DFT results

| Formula | Space group | Theory | Remark | Formation energy referenced to the R3m phases of SnGe4SSe4 and SnGe4STe4 [meV per atom] |
|---|---|---|---|---|
| Sn2Ge8S2TeSe7 | Pm | HSE06 hybrid DFT | doubtful: it includes the strain energy of another functional's geometry | 1.999 |
| Sn2Ge8S2Te7Se | Pm | DFT (PBEsol) | - | 4.620 |